Simulation summary

| compound | symmetry | case | method | longest distance from Rb to its first shell of neighbours [Å] | strain normal to the (100) plane [%] |
|---|---|---|---|---|---|
| monoclinic RbCdIrBr4Cl2 | C2 | +2.4% biaxial strain in the (100) plane | r2SCAN | 3.640 | -2.324 |